First-principles data

Compound, Space group, Case, Theory, Result
La₄Ti₃O₁₂, R3̄, "Ta_{Ti} defect (site 2 of 2), 1 in 6", r2SCAN+D3(BJ)-ATM, energy of substitution 1.46 eV
Ni3AuO, Pm-3m, "Ga substituting for Au, 1 in 7", HSE06, density of states within about 0.4 eV of the Fermi energy 0.329 states/eV per atom
PdTl₂Br₂Cl₄, I4/mmm, "(100) surface plane, 13.9 Å film", HSE06, calculated electronic band gap 1.67 eV
Mg8Ga, I4/mmm, -, r2SCAN, formation energy per atom -0.02 eV atom⁻¹
Ag₄SnSe₅, I4/m, "(001) surface plane, 5.5 Å film", HSE06, work function Φ 5.89 eV
NiAs-type TiSe, P63/mmc, "Ni substituting for Ti, 1 in 18", r2SCAN, density of states within about 0.4 eV of the Fermi energy 0.735 states/eV per atom
HfSiS, P4/nmm, "V_{Hf} (q = 0) defect, 24-atom cell", MS2, calculated E_gap (HOMO-LUMO) 0.000 eV
Co3Pt4Ni2, C2/m, -, PBEsol, min. optical phonon freq. at Γ (imag. as negative) 89.99 cm⁻¹